We ran transition-state theory on r2SCAN+rVV10 on bis(cyclopentadienyl)cobalt adsorbed on methyl-terminated amorphous SiO2 with residual OH (2.8 Si-CH3 and 1.4 OH per nm²), a model of SiOCH (A = 1.45 nm² per cell) (remark: not checked against measurements; one patch of a glass that a learned potential made; the slab may have a lower form) and found that its Arrhenius activation energy of molecular desorption (250 °C) is 0.57 eV, its log10 of the prefactor of molecular desorption in s⁻¹ (250 °C) is 17.1, its log10 of the rate constant of molecular desorption in s⁻¹ (150 °C) is 10.3, its log10 of the rate constant of molecular desorption in s⁻¹ (250 °C) is 11.6, its log10 of the rate constant of molecular desorption in s⁻¹ (350 °C) is 12.5 and its log10 of the rate constant of molecular desorption in s⁻¹ (450 °C) is 13.1.